compound, symmetry, case, method, result, measured
LiAlF₄, P2₁/c, -, HSE06, calculated bandgap energy 10.14 eV, -
Ba2CrO3, Immm, -, r2SCAN, magnetization M 0.00 μB/atom, -
Ru₂ZnB₂, I4₁/amd, -, r2SCAN, rigidity modulus 97 GPa; Young's modulus E 253 GPa, -
Pb2ZnF6, Fmm2, -, DD-RSH-CAM with spin-orbit coupling, calculated Eg^dir − Eg (DD-RSH-CAM) 0.08 eV, -
Mn₂Ni₃AuIn₂, P4̄m2, -, r2SCAN, cell volume per atom 14.7 Å³/atom, -
WO3, R3c, -, optB86b-vdW, calculated bandgap energy 2.27 eV, "WO3 (monoclinic, P21/c): band gap 2.8 eV"
Hf₅Ti₅Ni₄Os₆(001), Pmm2, ISPIN = 1, r2SCAN, specific surface energy 1.77 J m-2, -
LaAuO₂, R3̄m, -, r2SCAN, magnetization M 0.00 μB/atom, -